DFT results

B2BaCaO6Sr [Cm, #8] | DFT-HSE06 (remark: doubtful: it includes the strain energy of another functional's geometry) | Ba2CaB2O6–Sr2CaB2O6 mixing energy (C2/m endmembers as reference): 9.452 meV atom⁻¹